Computed values

Formula	Space group	Case	Theory	Remark	Result
beta-Si3N4	P63/m	vanadium (V, which isn't a vacancy) on Si's site, charge -1, spin 1, about Cs symmetry, nucleus: Si with 4 N at 1.69 to 1.75 Å, 3.16 Å from the atom with the most spin, mean of 2 alike	PBEsol on HSE06 geometries	-	net spin on the atom (in its Voronoi cell) 0.009 electrons
Y-doped β-Ga2O3 (C2/m, 1.67% of Ga sites substituted, 6.3×10²⁰ cm⁻³)	-	periodic array of neutral dopants, site beside 6 O, at the undoped r2SCAN lattice, no spin-orbit coupling	TASK on r²SCAN geometries	not checked against measurements	computed band gap of the undoped host 4.060 eV; computed gap between the doped cell's filled and empty bands (at the sampled k-points) 4.124 eV
α-cristobalite SiO2(101) with 4.9 single silanols per nm²	-	band of the antisymmetric O-C stretch of CH bonded to two O (mixed with the bend of CH bonded to two O; one mode per cell) at the reacting site after the step O-Ru(C5H5)* + HCOOH → O-Ru(O2CH)* + CpH (earlier: RuCp2 binds at O-H and loses Cp as CpH), 1.6 nm² cell	DFT (PBEsol)	not checked against measurements; the product may have lower forms	infrared intensity (per cell, field normal to the surface) 0.2 km/mol
IrSi	Pnma	Ru on Si's site	optB86b-vdW on r²SCAN geometries	not checked against measurements	solution energy (against bulk Ru and bulk Si) 3.43 eV
cobalt silicide CoSi2	Fm-3m	Y(Co) center	DFT (r2SCAN)	-	Bader charge of Y 1.39 e; magnetic moment of Y 0 μB; relaxation volume 22.7 Å³; shortest Y-Si distance 2.59 Å; shortest Y-Co distance 3.12 Å
the gas-phase dissociation NbF4(NHtBu)⁻ → NbF3(NHtBu) + F⁻	-	-	ωB97M-V//ωB97X-D3(BJ)	not checked against measurements	dissociation energy at 0 K 3.61 eV
rhombohedral AlLaO3	R-3c	Er(Al) center	DD-RSH-CAM	r2SCAN misplaces the host's 4f levels; the host's gap may be too wide	transition level above valence band (+1/0) 1.10 eV; transition level below conduction band (+1/0) 5.32 eV
clean Si(001)-2x1	-	reaction InCl3(g) → InCl2* + Cl* (dissociative adsorption; the two halves go to neighbouring atoms of two dimers in one row) at whichever two nearby dimer atoms give the lowest path (bare Si and bare Si), 2.36 nm² cell	r²SCAN+rVV10	this method missed its lab check on barriers; a barrierless path may exist; a higher saddle may lie on the way; a lower path may exist; a state with two lone dangling bonds may have a lower, spin-polarized form; other bonds change too; the saddle covers only a later part of the step; the saddle may be that of another motion	transition-state energy (relative to the separated reactants) -3.37 eV; overall barrier (largest rise from any state to a later one) 0.04 eV
wurtzite GaN	P63mc	(Ca(Ga)–V(Ga)) defect complex, net spin 0 μB at charge 0 and 1 μB at charge -1	DD-r²SCAN	-	mass-weighted displacement ΔQ between the charge states (0/-1) 2.19 amu^½ Å; largest displacement of an atom between the charge states (0/-1) 0.13 Å
TiAl intermetallic	P4/mmm	free-standing 1.85 nm thick (111) film, indices of the four-atom cell, 8 atomic layers	DFT (r2SCAN)	not checked against measurements; magnetic here, unlike the bulk, perhaps spuriously	excess energy over the bulk crystal (0 K) 0.182 eV/atom; excess energy per nominal surface area (0 K) 1.68 J/m²
amorphous HfO2 on amorphous InGaZn4O7	-	Zn atom (bonded to 4 O at 1.91 to 2.07 Å; 2.3 Å from the defect's centre; 1.5 Å into the amorphous HfO2 from the interface) at an O vacancy (charge +2; 3.1 Å into the amorphous HfO2 from the interface) in a stack	HSE06 ΔSCF	atoms' shifts narrowly missed their lab check; one small model of the interface; includes a wider rearrangement of the stack	core-level Zn 2p binding-energy shift (relative to the same atom without the defect) 0.47 eV
elementary step O3* → O2* + O* on the Ru(10-15) surface precovered by 2.4 Me-amd nm⁻²	-	1.69 nm² cell, Me-amd: N,N'-dimethylacetamidinate	harmonic transition-state theory on RPBE//rev-vdW-DF2	an adsorbed state may be short-lived; it may split as it lands; no saddle, as the path falls straight to the products; may be too fast, as any rise to the separated fragments isn't counted; a reactant or product has no intact minimum	log10 of the backward rate constant in s⁻¹ (300 °C, per site at unit coverages) -7.5
magnesium and tantalum co-doped tetragonal-phase Hf0.5Zr0.5O2 (P42/nmc), at 3.12% and 6.25% of cation sites, respectively	-	stress-free, one quasi-random Zr15Hf14Ta2MgO64 cell	DFT (PBEsol)	not checked against measurements; the tetragonal cell is distorted, and is tetragonal only on average	shortest edge of the pseudocubic cell 5.060 Å; middle edge of the pseudocubic cell 5.061 Å; longest edge of the pseudocubic cell 5.177 Å
GaAlAs2 (P-4m2) with Se on 1.56% of the As sites (3.4×10²⁰ cm⁻³)	-	ordered alloy, periodic array of neutral dopants, at the undoped r2SCAN lattice, no spin-orbit coupling	DFT (r2SCAN)	the same calculation in HSE06 missed its lab check	computed change in the band gap (undoped host with as many electrons in jellium) -0.002 eV
Ir	Fm-3m	Cu-N pair (Cu on Ir's site and interstitial N), 108-site supercell, 1.83 Å apart, sharing no host neighbours, N beside 3 Ir	DFT (r2SCAN)	-	shortest N-Ir distance 1.90 Å
amorphous In-Zn mixed oxide with a molar In-to-Zn ratio of 2:1	-	O atom (bonded to 3 In and 1 Zn; 2.68 Å from the defect) at interstitial H (charge +1; as a hydroxyl; nearest metals In at 2.6 Å, In at 2.7 Å, In at 3.0 Å, In at 3.1 Å and In at 3.1 Å)	HSE06 on r²SCAN geometries	such values missed their lab check; a learned potential made the glass; includes a lasting rearrangement of the glass	quadrupole coupling C_Q of ¹⁷O 2.15 MHz